Calculated properties

* Li3Co3MnO8 in C2/m: HSE06 hybrid DFT calculated VBM–CBM gap 3.1 eV
* CsOsO4 in I41/a: HSE06 hybrid DFT calculated VBM–CBM gap 1.8 eV
* CmBr4 in P-1: HSE06 hybrid DFT calculated VBM–CBM gap 3.2 eV
* BaAuIn5 in P4/mmm: r2SCAN meta-GGA calculated VBM–CBM gap 0.0 eV